B2NP (P3m1) by rev-vdW-DF2 -> density of states within about 0.4 eV of the Fermi energy 0.269 states/eV per atom
Tl2MgBr2Cl2 (I4/mmm) by PET-MAD-S 1.6 (machine-learned potential) -> atomic volume 29.5 Å3/atom